Calculated properties

BLYP+D3 predicts that ZnSnSb2 (I-42d) (+1.6% uniaxial strain along [001], other dimensions held) (remark: doubtful: the differences between the cells may be largely numerical noise or rounding) has a softest optical mode frequency at q = 0 (negative if unstable) of 43.98 cm^-1.
MACE-MPA-0 (machine-learned potential) gives Ta3Te4 (P63/m) a softest optical mode frequency at q = 0 (negative if unstable) of 39.56 cm^-1.
PBEsol predicts that a sheet of CrOI (remark: not the ground state) has a softest optical mode frequency at q = 0 (negative if unstable) of 37.63 cm^-1.
MACE-MPA-0 (machine-learned potential) gives Fe3Co4Mn5 (Pmmm) a softest optical mode frequency at q = 0 (negative if unstable) of 97.43 cm^-1.